ruthenium palladium silicide Ru4PdSi5 (space group P4/mmm), (110) facet, 6.2 Å slab; r²SCAN+SOC; work function φ: 4.92 eV
cerium copper silicide CeCu2Si2 (space group I4/mmm), (100) facet, 4.0 Å slab; r²SCAN+D3(BJ)+SOC; work function φ: 3.82 eV
HfPt2Au intermetallic, (110) thin film, ~12 Å thick, outermost Au replaced by Ag; PBEsol; work function φ: 4.70 eV
Ba2In2Bi2P (space group C2/m), (010) surface, 10.8 Å film; r²SCAN+D3(BJ); work function φ: 3.49 eV
yttrium indium telluride Y5InTe4 (space group I4/m), (001) facet, 9.1 Å slab; HSE06; work function φ: 3.12 eV
Pt2Pd5 intermetallic (space group C2/m), (001) facet, 18.2 Å slab; HSE06; work function φ: 4.77 eV
Ta3W2C5 (space group Immm), (001) surface, 15.5 Å film; r²SCAN+SOC; work function φ: 4.54 eV
MoRuGe, (11-20) film, about 8 Å thick (on the ordered crystal's own axes); r2SCAN; work function φ: 4.66 eV